First-principles data

Calculations on AgCuGa₂S₂Te₂ (C2, monoclinic) (on the lattice of AgCuIn2S2Te2) with GGA-PBEsol yield a min. optical phonon freq. at Γ (imag. as negative) of 42.99 1/cm.
Calculations on TlBiF₄ (R-3m, rhombohedral) with GGA-PBEsol yield an isotropic shear modulus μ (Hill approximation) of 20.20 GPa, a Hill-averaged Young's modulus of 53.66 GPa, a Poisson's ratio (Hill) of 0.328, a longitudinal wave velocity of the polycrystalline aggregate of 3.257 km/s and a transverse elastic wave velocity in the polycrystal of 1.647 km/s.
With HSE12s, we obtain for Na₂TlPSe₄ (I-42m, tetragonal) (at 4 GPa) a calculated band gap of 2.6 eV.
With r²SCAN, we obtain for cadmium gallium oxide (CdGa₂O₄) (P-42m, tetragonal) (+1.2% biaxial strain in the (001) plane) a strain-induced change in total energy of 1.875 meV atom⁻¹ and a mean in-plane stress (negative in compression) of 1.750 GPa.